Simulation summary

According to HSE06, P_Si in cristobalite SiO2 in P41212 (1 in 16) has a theoretical widest gap near the Fermi level of 7.232 eV and a theoretical gap between filled and empty levels of 0.000 eV. When undoped SiO2 (quartz, P3121) is measured, the band gap is 9.0 eV (approximate).

At the HSE06 level, a vanadium-for-mercury substitution (site 4 of 4) in tetragonal Hg7STe6 in I-4m2 (1 in 14) (remark: doubtful: the moment doesn't fit the electron count, so bands are partly filled on this k-mesh) shows a theoretical gap between filled and empty levels of 0.000 eV, a net spin moment of the cell of 2.75 μB and a largest spin moment on one atom of 2.637 μB.

At the PBEsol level, a slab model of the (100) surface of ScHfCu (about 8 Å thick, with Ni for the outermost Cu) shows a mean distance to the nearest neighbour of 2.666 Å, a height between the outermost atoms of 6.136 Å and a distance from a replaced site to the nearest atom of the rest of the film of 2.541 Å.

According to TM, the (10-10) surface of rhombohedral NaN3 (10.5 Å film) (remark: doubtful: it includes the strain energy of another functional's geometry) has a surface energy of 0.5 J/m2.

According to r²SCAN, orthorhombic Ba2PbF6 in Immm has a hole mass (harmonic mean over directions) of 3.058 m_e.

According to HSEsol, the (11-20) surface of Y3Sc2 in R-3m (6.8 Å film) (remark: doubtful: it includes the strain energy of another functional's geometry) has a surface energy of 1.2 J/m2.

At the r²SCAN level, the (10-10) surface of hexagonal Y2ZrIr3 in P63/mmc (4.9 Å film) shows a density of states within about 0.2 eV of the Fermi level of 0.960 states/eV per atom.

According to HSE06, the (110) surface of Ru3PtGeSi3 in P4mm (10.6 Å film) has a theoretical band gap of 0.0 eV.